DFT results

VTa3N4 (space group P-6m2, No. 187), neutral interstitial O, supercell size: 32 atoms, reference: pure elements; HSE06 (remark: doubtful: it includes the strain energy of another functional's geometry); formation energy 5.08 eV
SnGa2In2O8 (space group C2/m, No. 12), neutral O vacancy (next to 1 In and 2 Sn), supercell size: 39 atoms, reference: pure elements; MACE-MPA-0 (machine-learned potential) (remark: doubtful: it relaxed to a cell whose proportions differ from the given one's by over 8%); formation energy 4.02 eV
Mo3TiS5Se3 (space group Cm, No. 8), neutral antisite S on the Mo sublattice (site 2 of 3), supercell size: 24 atoms, reference: pure elements; r²SCAN+D3(BJ)-ATM; formation energy 5.94 eV
La8GeTe4S3 (space group R-3m, No. 166), neutral La vacancy (next to 3 S and 3 Te), supercell size: 32 atoms, reference: pure elements; rev-vdW-DF2 (remark: doubtful: it includes the strain energy of another functional's geometry); formation energy 2.38 eV
Ga3In2BAs6 (space group Pmm2, No. 25), neutral As vacancy (site 2 of 6), supercell size: 24 atoms, reference: pure elements; HSE06 (remark: doubtful: it includes the strain energy of another functional's geometry); formation energy 2.60 eV
SnHf2S3Se3 (space group P3m1, No. 156), neutral antisite Se on the S sublattice (site 1 of 3), supercell size: 63 atoms, reference: pure elements; r²SCAN+D3(BJ); formation energy 0.51 eV
In2Ba2O5 (space group C2/c, No. 15), neutral In vacancy, supercell size: 36 atoms, reference: pure elements; PBEsol+D3 (remark: doubtful: it includes the strain energy of another functional's geometry); formation energy 6.75 eV
Nb2CP MAX phase, neutral P vacancy, supercell size: 32 atoms, reference: pure elements; rSCAN (remark: doubtful: it includes the strain energy of another functional's geometry); formation energy 2.61 eV
IrCa2B (space group R3m, No. 160), neutral Ir vacancy, supercell size: 28 atoms, reference: pure elements; PBEsol; formation energy 2.34 eV
KBaTa2O6 (space group Fm-3m), neutral Ta vacancy, 30-atom cell, from the pure elements; r²SCAN; formation energy 9.69 eV
Hf4Co7Ge3Si3 (space group R3m), neutral Hf vacancy (12-fold site), 34-atom cell, from the pure elements; r²SCAN; formation energy 3.56 eV
GeP, neutral antisite Ge on the P sublattice in a sheet, supercell of 48 atoms, under phosphorus-rich conditions; MACE-MPA-0 (machine-learned potential); formation energy 0.62 eV
TaHfSe4 (space group P-3m1, No. 164), neutral Ta vacancy, supercell size: 36 atoms, reference: pure elements; r²SCAN+D3(BJ); formation energy 3.45 eV
ordered Cd0.75Hg0.25Te (space group Pmm2, No. 25), neutral antisite Cd on the Hg sublattice, supercell size: 32 atoms, reference: pure elements; PBEsol+D3(BJ) (remark: doubtful: it includes the strain energy of another functional's geometry); formation energy -0.39 eV
Ga2RhSc3 (space group P4/mmm, No. 123), neutral antisite Sc on the Ga sublattice, supercell size: 24 atoms, reference: pure elements; r²SCAN+SOC (remark: doubtful: it includes the strain energy of another functional's geometry); formation energy 1.95 eV
CoCuAl6 (space group Pmmm), neutral Cu-on-Co antisite, 32-atom cell, from the pure elements; PBEsol; formation energy 0.68 eV